DFT results

With PBEsol, we obtain for trigonal Cu$_{3}$Ni$_{3}$Sn$_{2}$ (space group P$\bar{3}$m1) (2 + 2 superlattice) a near-Fermi-level density of states (DOS, window half-width ≈ 0.4 eV) of 0.515 states/eV per atom.
Calculations on orthorhombic ordered Ta$_{0.5}$Nb$_{0.5}$N (space group Pbcm) (2 + 2 superlattice) with PET-OMat-S (machine-learned potential) yield an average volume per atom of 10.8 Å3/atom.